formula  case  method  remark  elastic modulus C44 [GPa]  elastic modulus C55 [GPa]  elastic modulus C66 [GPa]
polar orthorhombic ZrO<sub>2</sub> (space group Pca2_1) with compensating V_O on 3.12% of O sites and Al on 12.5% of cation sites, the dopants filling adjacent cation planes normal to the b axis in turn  σ = 0, Zr<sub>28</sub>Al<sub>4</sub>O<sub>62</sub> simulation cell, monodomain, direction 1 = longest axis, direction 3 = +P defined from the fluorite structure  r²SCAN  not checked against measurements; the polar phase is strongly distorted  55  45  76
Pca2₁ Hf<sub>0.5</sub>Zr<sub>0.5</sub>O<sub>2</sub> with 9.38% Co on cation sites, compensated by vacancies on 4.69% of O sites  fully relaxed, one Zr<sub>15</sub>Hf<sub>14</sub>Co<sub>3</sub>O<sub>61</sub> special quasirandom structure (SQS), single-domain, x_1 along the long axis and x_3 along P, with P referenced to fluorite  r2SCAN+rVV10  not checked against measurements  63  61  90